Computed values

HSE06 predicts that Zn on Zr's site in monoclinic ZrO2 in P21/c (charge -1, spin 1/2, about C1 symmetry, nucleus: Zr with 7 O at 2.08 to 2.20 Å, 2.08 Å from the atom with the most spin) (remark: this charge is never the stable one; the isotropic part lacks core polarization) has a b(⁹¹Zr) (axial hf coupling, A∥ = a + 2b) of -0.45 MHz.